Simulation summary

Formula & System & Method & Remark & Result \\
\hline
hydroxyl-covered monoclinic HfO$_2$($\bar{1}$11) with OH densities of 2.3 nm⁻² (terminal) and 2.3 nm⁻² (bridging) & Cl atom (bonded to Nb, and to Hf of the surface; Cl-Nb 2.58 Å, Cl-surface Hf 2.81 Å) of intact adsorbed NbCl5, coverage 0.76 per nm² & PBEsol ΔSCF on r2SCAN+rVV10 geometries & its lab check passed, but had no case like this; a bond of the surface opens & Cl 2p3/2 core ionization energy (relative to the vacuum level of the surface with no adsorbate, calibrated using one experimental peak) 203.66 eV \\
clean (111) surface of Cu$_2$O & Cl atom (bonded to Cu of the surface) of reacted Si(nPr)Cl3 (split into C3H7Cl2Si (on Cu and O) and Cl (on Cu)), coverage 0.81 per nm² & r2SCAN ΔSCF on r2SCAN+rVV10 geometries & its lab check passed, but had no case like this; another termination may be more stable; the surface is metastable, as it has a lower form; includes a rearrangement of the slab; other products may be lower & Cl 2p3/2 core ionization energy (relative to the vacuum level of the surface with no adsorbate, calibrated using one experimental peak) 203.13 eV \\
clean (010) surface of β-Ga$_2$O$_3$ & Cl atom (in BCl2; bonded to B) of reacted BCl3 (split into BCl2 (on Ga and O) and Cl (on Ga)), coverage 0.73 per nm² & PBEsol ΔSCF on r2SCAN+rVV10 geometries & its lab check passed, but had no case like this; the surface is metastable, as it has a lower form; other products may be lower & Cl 2p3/2 core ionization energy (relative to the vacuum level of the surface with no adsorbate, calibrated using one experimental peak) 205.26 eV \\
clean (100) surface of TiN & Cl atom (bonded to In, and to Ti of the surface; one of 3 alike) of intact adsorbed InCl3, coverage 0.86 per nm² & r2SCAN ΔSCF on r2SCAN+rVV10 geometries & its lab check passed, but had no case like this; partly dissociated, with a bond stretched by over 18% & BE(Cl 2p3/2) relative to the Fermi edge with single-line experimental calibration 198.49 eV \\